DFT results

BEEF-vdW on rev-vdW-DF2 geometries run on bare Cu(100) substrate, ordered monolayer of the phosphonic acid C4H11O3P (R-PO(OH)2 → RPO3H* + ½ H2, R = butyl), molecular coverage 5.26 nm⁻², 2 per periodic cell (remark: not checked against measurements; a proton has passed between the heads, so the equation gives their average form) finished: average reaction energy per adsorbate (uncoated surface and gas as reference, negative = favourable) = -1.40 eV